Simulation summary

rev-vdW-DF2 predicts that the elementary step OSiO* → SiO* + O* at the Al/Co-terminated (110) surface of CoAl (remark: this method missed its lab check) has an Ea from the adsorbed reactant of 0.47 eV.

DFT (r2SCAN) gives an O atom (bonded to 3 Ga; 3.05 Å from the defect) at an O vacancy holding two H (charge +2; as one H on metal and a hydroxyl; the missing O was bonded to 3 Ga; nearest metals Ga at 1.8 Å, Ga at 1.8 Å, Ga at 2.6 Å, Ga at 3.1 Å and Ga at 3.5 Å) in non-crystalline Ga2O3 (remark: such values missed their lab check; a learned potential made the glass) a ¹⁷O quadrupole coupling constant (C_Q) of 4.26 MHz and an EFG asymmetry parameter η of 0.61.

rev-vdW-DF2//r2SCAN+rVV10 predicts that the etch step *Hf + *NH2 + HCl(g) + H2O(g) → *Hf-Cl + H2O(g) + NH3(g) (HCl turning NH2 into NH3, with H2O as the proton's relay) on aminated m-HfO2(001) (3.8 bridging NH2/nm², 3.8 bridging OH/nm²) (1.06 nm² cell) (remark: not checked against measurements; the surface is metastable, as it has a lower form) has a combined adsorption energy of the two reactant molecules before reaction (negative = exothermic) of -1.00 eV, a reaction energy ΔE = E(separated products) − E(separated reactants) of -0.22 eV, a reaction energy from the separated reactants to the separated products, at the best site found of -0.54 eV and a ΔE from separated reactants to adsorbed products, prior to desorption of -1.62 eV.

r2SCAN+rVV10 predicts that the reaction Al(CH3)3(g) + H* → Al(CH3)2* + CH4(g) (exchange with a surface group; the two bonds swap partners) at a surface Si atom on hydrogen-covered 4H-SiC(0001) (0.98 nm² cell) has a ΔE_ZPE of the intrinsic activation barrier (adsorbed state → TS) of 0.01 eV, a zero-point vibrational energy (ZPVE) correction to the TS energy, relative to the separated reactants of 0.04 eV, a zero-point energy correction to the adsorption energy before reaction of 0.02 eV and a change in the reaction energy on including ZPE, for separated reactants going to separated products of 0.08 eV.

BEEF-vdW on rescaled rev-vdW-DF2 geometries gives Ni substituting for one Al atom in the outermost atomic layer of Al-terminated θ-CuAl2(001) (remark: the same calculation in rev-vdW-DF2 missed its lab check on pure metals) a substitution energy relative to bulk Al and ferromagnetic bulk Ni of -0.18 eV and a seg. energy (ref. like site at depth 4.7 Å, negative favors this site) of -0.08 eV.

transition-state theory on RPBE with r2SCAN+rVV10's prefactor gives an isolated Au adatom on Pt(111) (remark: the same calculation in r2SCAN+rVV10 missed its lab check on barriers; only a scale, as the barrier is under 3 kT) a k_hop per path along the easiest direction (T = 400 °C) of 7.8e+10 s⁻¹.

rev-vdW-DF2//r2SCAN+rVV10 predicts that MoCl5 adsorbed on a full inhibitor layer of aniline (bound by aniline + OH* → C6H6N* + H2O; 3.9 per nm²) on OH-terminated amorphous Ta2O5 (4.7 OH nm⁻²) (1.27 nm² cell) (remark: not checked against measurements; its electronic state is in doubt; one patch of a glass that a learned potential made; the adsorbed precursor is ionized, so this holds only at about one per cell; the slab has a lower form) has an adsorption energy for molecular (undissociated) adsorption, negative if favourable of -0.69 eV.

PBE0-D3(BJ)/SMD//B3LYP-D4 predicts that the aqueous cleavage of the Si-N bond of Si(NH2)2(OH)-NHSiH3 (a cluster model of silicon nitride) by F⁻ (3 further explicit waters, etchant at 1 mol/L, associative path) (remark: this method missed its lab check; ωB97M-V's Si-N barriers are far below those from measured etch rates) has an overall free-energy barrier ΔG‡ (25 °C, largest climb from the reactants or any earlier minimum) of 68.5 kJ/mol and a per-bond log10 TST rate (rate in s⁻¹) for 1 M etchant at T = 25 °C of 0.8.

DFT (r2SCAN) gives an O atom (bonded to 2 Ga and 1 Zn; 2.57 Å from the defect) at an O vacancy holding one H (charge -1; as H on metal; the missing O was bonded to 1 Ga and 2 Zn; nearest metals Ga at 1.8 Å, Zn at 2.0 Å, Zn at 2.6 Å, Zn at 3.2 Å and Zn at 3.7 Å) in In-Ga-Zn oxide (amorphous, 1:1:2 metal atomic ratio) (remark: not checked against measurements; a learned potential made the glass; it may ionize in a larger cell; metals trap two of the electrons, and in HSE06 such forms are almost never as stable as charge +1; includes a lasting rearrangement of the glass; without the cell's charged background, about 0.2 eV higher per unit of positive charge; with the core hole its sign may differ) an initial-state O 1s core-level shift (CLS) from the mean O binding energy in the defect-free film of 0.32 eV and an initial-state ΔBE(O 1s) vs. the same atom without the defect of 0.26 eV.

HSE06 on r2SCAN geometries gives an O atom (bonded to 1 Ga and 2 Zn; 2.92 Å from the defect) at interstitial H (charge -1; as a hydroxyl; nearest metals Zn at 2.5 Å, Zn at 2.5 Å, In at 2.6 Å, In at 2.9 Å and In at 3.0 Å) in In-Ga-Zn oxide (amorphous, 4:2:3 metal atomic ratio) (remark: such values missed their lab check; a learned potential made the glass; it may ionize in a larger cell; metals trap two of the electrons, and in HSE06 such forms are almost never as stable as charge +1) a ¹⁷O quadrupole coupling constant (C_Q) of 4.81 MHz.

harmonic transition-state theory on optB88-vdW//rev-vdW-DF2 predicts that breakdown of COH already adsorbed on molybdenum (111) into OH* and adsorbed C (remark: the same calculation in rev-vdW-DF2 missed its lab check on barriers) has a log10 of the rate constant of the forward reaction in s⁻¹ at 200 °C of 10.2, a log10 of the rate constant of the forward reaction in s⁻¹ at 300 °C of 10.7, a log10 of the rate constant of the forward reaction in s⁻¹ at 400 °C of 11.1 and a log10 of the backward rate constant in site⁻¹ s⁻¹ at 300 °C and unit coverages of -1.0.

HSE06 on r2SCAN geometries predicts that an ordered alloy with Ga on 1 of 16 Si sites in Si (space group Fd-3m) (neutral Si15Ga cell of symmetry F-43m, in shear on (111) along [11-2], other stresses relaxed) (remark: on a coarse k-mesh that may miss the band edges) has an Eg at the highest stress reached in r2SCAN (highest filled to lowest empty state, 0 if the impurity supplies carriers) of 0.00 eV.

DFT (r2SCAN) gives Gd,Sc-codoped polar orthorhombic (Pca2_1) ZrO2 with Gd on 3.12% and Sc on 3.12% of the cation sites and compensating vacancies on 1.56% of the O sites (stress-free, one quasi-random Zr30GdScO63 cell) (remark: not checked against measurements) an a-axis lattice parameter of 5.288 Å, a b-axis lattice constant of 5.085 Å and a unit-cell parameter c of 5.120 Å.

r2SCAN+rVV10 gives La-doped monoclinic Hf0.5Zr0.5O2 (P21/c) with La on 6.25% of cation sites and charge-compensating vacancies on 1.56% of O sites (clamped to the polar phase's (001) plane at +2% biaxial strain, in its own lowest orientation, one quasi-random Hf15Zr15La2O63 cell) an effective coordination number of La of 6.1, an average bond length of La of 2.354 Å, an effective coordination number of Hf of 6.6, an average bond length of Hf of 2.126 Å, an effective coordination number of Zr of 6.5 and an average bond length of Zr of 2.137 Å.

RPBE//rev-vdW-DF2 gives SiH2I2/CoSi2(111) (Si-terminated) (remark: the same calculation in rev-vdW-DF2 missed its lab check) an adsorption energy, with more negative values meaning stronger binding of 0.24 eV and an energy of formation from HI(g), SiH4(g) and H2(g) of -0.99 eV.

transition-state theory on r2SCAN+rVV10 predicts that the reaction MoO2Cl2 → MoO2Cl* + Cl* at a full inhibitor layer of pyridine (bound by pyridine → C5H4N* + ½ H2; 4.7 per nm²) on clean W(110) surface (1.48 nm² cell, gas at 10 Pa) (remark: not checked against measurements; from a constrained structure, not a true saddle; other bonds change too; the adsorbed precursor is ionized, so this holds only at about one per cell; the inhibitors move aside, over an unknown barrier; the top may be a constrained point on the way into the layer; with estimated vibrations) has a log₁₀ of the net reaction rate per surface site (s⁻¹) at 250 °C, side reactions ignored of -2.3, a log₁₀ of the net reaction rate per surface site (s⁻¹) at 400 °C, side reactions ignored of -1.9 and a log₁₀ of the net reaction rate per surface site (s⁻¹) at 550 °C, side reactions ignored of -1.7.